Simulation summary

## orthorhombic Sn2(BF4)F3 (Pnma)
r2SCAN meta-GGA results
shear modulus: 4 GPa
Young's modulus: 12 GPa

## orthorhombic thorium monosilicide (ThSi) (Cmcm)
r2SCAN+rVV10 results
shear modulus: 52 GPa
Young's modulus: 132 GPa

## orthorhombic BaCdSiTe4 (I222)
r2SCAN+rVV10 results
shear modulus: 15 GPa
Young's modulus: 37 GPa

## orthorhombic Ca3Hf2O7 (Cmc21)
r2SCAN meta-GGA results
shear modulus: 79 GPa
Young's modulus: 201 GPa

## rhombohedral MgGa2GeO6 (R3)
r2SCAN meta-GGA results
shear modulus: 106 GPa
Young's modulus: 274 GPa

## rhombohedral Na8HfSi6O18 (R-3m)
r2SCAN meta-GGA results
shear modulus: 56 GPa
Young's modulus: 144 GPa

## monoclinic Ti4Ta2O13 (C2/m)
r2SCAN meta-GGA results
shear modulus: 66 GPa
Young's modulus: 178 GPa

## monoclinic SiTeS (P21/c)
r2SCAN+D4 results
shear modulus: 6 GPa
Young's modulus: 16 GPa

## NaBiMo2O8 (I-4)
r2SCAN+rVV10 results
shear modulus: 36 GPa
Young's modulus: 94 GPa

## Ta2SiC (P63/mmc)
r2SCAN meta-GGA results
shear modulus: 121 GPa
Young's modulus: 309 GPa

## trigonal K4Li3Tl2Ga3F18 (P-3m1)
r2SCAN meta-GGA results
shear modulus: 25 GPa
Young's modulus: 65 GPa

## orthorhombic BiZnF7 (Imma)
r2SCAN+rVV10 results
shear modulus: 17 GPa
Young's modulus: 41 GPa